Calculated properties

We ran r²SCAN+rVV10, quasi-harmonic to first order on rhombohedral graphite (C) [R-3m] and found that its r²SCAN mean coefficient of linear thermal expansion (CLTE) between 300 and 1000 K is 9.7 ppm/°C, its (∂P/∂T)_V at room temperature (r2SCAN) is 0.85 MPa/K, its r2SCAN Grüneisen parameter γ at room temperature is 0.53 and its r²SCAN orientation-averaged coefficient of linear thermal expansion at room temperature is 8.3 ppm/°C. As measured, C (diamond, Fd-3m) has a Grüneisen parameter of 1.1 (298 K, from expansion). As measured, C (phase not stated) has a linear thermal expansion coefficient of 1 10⁻⁶/K.